Simulation summary

Q: What does SevenNet-l3i5 (machine-learned potential) give for O6PbSrTi2 (Pmn2_1, no. 31)?
A: The largest normal-mode wavenumber at the simulation cell's Brillouin-zone center is 785.6 1/cm.